DFT results

DD-PBE0 on HSE06 geometries predicts that an yttrium interstitial defect in diamond cubic elemental silicon [Fd-3m] (charge +1, spin 1, about C3v symmetry, nucleus: Si with 4 Si at 2.33 to 2.50 Å and 1 Y at 2.87 Å, 2.87 Å from the atom with the most spin, mean of 3 alike) (remark: the ground state is unsure) has a N↑ − N↓ in the atom's Voronoi cell of 0.107 electrons.